DFT results

hexagonal Ru [#194], random distribution of Si on the Ru sublattice, 3.1 defects per 100 lattice sites / GGA-PBEsol / rms displacement u_rms of atoms from their lattice sites 0.02 Å / largest principal strain against the perfect crystal at equal volume (in any cell, uncertain by up to 2 points) 0.2 %